Calculated properties

Q: What does RPBE//rev-vdW-DF2 give for the reaction HCHO* → CH$_{2}$* + O* on Ru(0001) precovered with 1.3 COD per nm² (1.59 nm² cell, cod: 1,5-cyclooctadiene) (remark: not checked against measurements)?
A: The reaction energy for separately adsorbed reactants and products is -0.89 eV.

Task: estimate the LAK ΔSCF on r2SCAN geometries result for an O atom (neighbours In at 2.01 Å (which has 5 O), In at 2.08 Å (5 O), In at 2.13 Å (6 O); 3.47 Å from the defect) at an O vacancy holding one H (charge +1; as H on metal; the missing O was bonded to 2 In and 1 Zn; nearest metals Zn at 1.8 Å, In at 2.1 Å, In at 2.6 Å, In at 3.7 Å and Zn at 3.8 Å) in amorphous In-Zn oxide (In:Zn = 2:1) (remark: not checked against measurements; a learned potential made the glass; includes a lasting rearrangement of the glass; without the cell's charged background, about 0.2 eV higher per unit of positive charge).
Answer: O 1s XPS binding energy shift vs. the mean over O atoms in the defect-free film 0.03 eV

Q: What does HISS give for N_O + H near the interface of amorphous Al$_{2}$O$_{3}$ on amorphous InGaZn$_{4}$O$_{7}$ (within non-crystalline Al$_{2}$O$_{3}$, 0.3 Å from interface no. 1) (remark: one site in one model; not checked against measurements)?
A: The hydrogen binding energy (positive when bound, relative to the free atom) for a charge-conserving reaction at q = +1 is 4.35 eV, the hydrogen binding energy (positive when bound, relative to the free atom) for a charge-conserving reaction at q = -1 is -0.01 eV and the detachment energy of hydrogen as a free atom when the Fermi level lies at the conduction band edge of amorphous InGaZn$_{4}$O$_{7}$ is 2.95 eV.

Task: estimate the r2SCAN-D4/SMD//B3LYP-D4 result for the aqueous cleavage of the Si-N bond of SiF3-N(SiH3)2 (a cluster model of silicon nitride) by HF (6 further explicit waters, etchant at 1 mol/L, associative path) (remark: this method missed its lab check).
Answer: Gibbs free energy change from the separated reactants to the fourth intermediate (an adduct) at 25 °C -28.9 kJ mol⁻¹, Gibbs free energy of the fifth transition state (Si–N bond cleavage) relative to the separated reactants at 25 °C -16.8 kJ mol⁻¹ and relative Gibbs energy of the post-reaction complex (25 °C, separated reactants as zero) -32.7 kJ mol⁻¹

Task: estimate the r2SCAN+rVV10 result for Zn_6 on TiN(111):O, with O in all sites of the next N layer (most stable configuration found, no reaction with the surface) (remark: this method missed its lab check; a larger cell may hold a lower, longer shape; an idealized termination).
Answer: energy per atom to break the cluster up completely into isolated adatoms on the surface 0.85 eV, energy to remove one atom from the cluster as an isolated adatom 1.09 eV, E$_{f}$/atom, referenced to the bulk metal 0.68 eV, energy released per atom on forming the adsorbed cluster from free gas-phase atoms (positive if exothermic) 1.01 eV, fragmentation energy, N → 4 + 2 atoms, both fragments adsorbed 0.61 eV and fragmentation energy, N → 3 + 3 atoms, both fragments adsorbed 0.35 eV

Q: What does DFT (r2SCAN) give for an O atom (bonded to 4 In; 3.75 Å from the defect) at an O vacancy holding one H (charge -1; as H on metal; the missing O was bonded to 4 In; nearest metals In at 1.7 Å, In at 1.9 Å, In at 2.6 Å, In at 2.6 Å and In at 4.0 Å) in a-In–Ga–Zn–O with cation ratio In:Ga:Zn = 10:1:1 (remark: such values missed their lab check; a learned potential made the glass; it may ionize in a larger cell; metals trap two of the electrons, and in HSE06 such forms are almost never as stable as charge +1)?
A: The ¹⁷O QCC (C_Q) is -3.20 MHz and the asymmetry η$_{Q}$ of the quadrupole coupling tensor is 0.53.

Task: estimate the HISS result for C interstitial near the polar-face interfaces of SiO$_{2}$ on 4H-SiC, model 3 (4.8 Å into the amorphous SiO2 from interface 1, the Si face, (0001), of 4H-SiC against SiO2, bonded to 1 O + 1 Si at charge +2, bonded to 1 O + 2 Si at charge -2, Fermi level at the VBM of 4H-SiC, against graphite) (remark: one site in one model; includes a wider rearrangement of the stack; the defect moves or rebonds away from this site; not checked against measurements).
Answer: defect formation energy E$_{f}$ for q = 0 4.37 eV

Task: estimate the hybrid DFT (HSE06) result for the vacancy–In complex (VGa–InGa) in wurtzite GaN (spin-1/2 center with charge -2, near-Cs symmetry).
Answer: N↑ − N↓ summed over all Ga atoms -0.01 electrons, N↑ − N↓ summed over all In atoms -0.01 electrons and N↑ − N↓ summed over all N atoms 1.02 electrons

Q: What does r2SCAN+rVV10 give for a Cl atom (bonded to W; one of 3 alike) of intact adsorbed WCl5 on (101)-oriented α-cristobalite SiO$_{2}$ with a single-silanol surface concentration of 4.9 × 10¹⁴ cm⁻² (θ = 0.61 nm⁻²)?
A: The internuclear distance of the chlorine-tungsten bond is 2.29 Å and the height relative to the topmost heavy atom of the surface before adsorption is 1.2 Å.

Task: estimate the DFT (r2SCAN) result for an O atom (bonded to 3 Ga; 2.83 Å from the defect) at an O vacancy holding one H (charge -1; as H on metal; the missing O was bonded to 3 Ga; nearest metals Ga at 1.6 Å, Ga at 1.7 Å, Ga at 2.2 Å, Ga at 3.2 Å and Ga at 3.3 Å) in a-Ga-Zn-O (cation ratio Ga:Zn = 5:1) (remark: such values missed their lab check; a learned potential made the glass; metals trap two of the electrons).
Answer: ¹⁷O QCC (C_Q) 6.12 MHz and asymmetry η$_{Q}$ of the quadrupole coupling tensor 0.51

Q: What does a mean-field microkinetic model on rev-vdW-DF2 (worse than guessing on published processes) give for thermal atomic layer deposition of Cu on Cu(111) with Cu(P(CH3)3)(C5H5) as precursor and (CH3)2NNH2 as co-reactant (doses: 10 Pa for 2 s then 100 Pa for 10 s, with 5 s purges) (remark: this model missed its lab check; the precursor already loosens a ligand as it lands; the model has no sink for the precursor's carbon, so any that stays limits growth; no growth of Cu; that may be false, as this functional puts deposition too far uphill)?
A: The net Cu deposition per ALD cycle at 100 °C is 0.00 atoms/nm² and the net Cu deposition per ALD cycle at 300 °C is 0.026 atoms/nm².

Q: What does hybrid DFT (HSE06) give for B on Si's site next to vanadium (V, which isn't a vacancy) on Si's site in 4H-SiC (space group P63mc) (in its lowest form at each charge) (remark: the pair may not be bound; not checked against measurements)?
A: The Fermi level above E$_{V}$ at which the stable charge state changes between -1 and -2, for a hydrostatic volume change of -1.5% is 2.538 eV, the Fermi level above E$_{V}$ at which the stable charge state changes between -1 and -2, for a hydrostatic volume change of +1.5% is 2.416 eV, the thermodynamic transition level ε(-1/-2) relative to the valence band maximum under -2% biaxial strain in the (001) plane is 2.557 eV, the thermodynamic transition level ε(-1/-2) relative to the valence band maximum under +2% biaxial strain in the (001) plane is 2.230 eV, the ε(-1/-2) − E$_{VBM}$ for the lowest-energy orientation under [100] uniaxial stress at -1% strain is 2.453 eV and the ε(-1/-2) − E$_{VBM}$ for the lowest-energy orientation under [100] uniaxial stress at +1% strain is 2.419 eV.

Q: What does RPBE on r2SCAN geometries give for B on Ta's site in amorphous Ta75Si25 (mean over sites) (remark: not checked against measurements; a learned potential made the glass; sites were chosen for an easy hop of the host's atom)?
A: The vacancy-mediated migration barrier into an adjacent Ta vacancy is 0.96 eV.

Task: estimate the binary-encounter-Bethe (BEB) theory on G0W0 levels//ωB97X-D3(BJ) result for gaseous SH(OiPr) (name: hydrido(isopropoxo)sulfur) (remark: not checked against measurements).
Answer: electron-impact ionisation rate coefficient for Maxwellian electrons at kT = 2 eV 3.3e-16 m³/s, electron-impact ionisation rate coefficient for Maxwellian electrons at kT = 3 eV 2.7e-15 m³/s, electron-impact ionisation rate coefficient for Maxwellian electrons at kT = 5 eV 1.8e-14 m³/s and electron-impact ionisation rate coefficient for Maxwellian electrons at kT = 10 eV 9.6e-14 m³/s

Q: What does ωB97M-V//r2SCAN+rVV10 give for the reaction Te (adatom) + As (top layer) → Te (top layer) + As (adatom) (an adatom's exchange into the top layer) on unpassivated clean AlAs(110) surface (1.36 nm² supercell) (remark: not checked against measurements)?
A: The reaction energy (negative = exothermic) is 0.21 eV and the ΔE$_{rxn}$, product at the best site found is 0.11 eV.

Q: What does rev-vdW-DF2 give for an ordered monolayer of C6H6O (R-OH → RO* + ½ H2, R = phenyl) on clean iridium (111) surface (remark: not checked against measurements; a thicker slab probably binds a little more strongly; a small difference, which magnifies errors; at one density or more, a ring has leant over, and binds through its carbons)?
A: The ΔE per added molecule (3.93 → 4.49 molecules/nm², ΔE < 0 favorable) is 4.2 eV.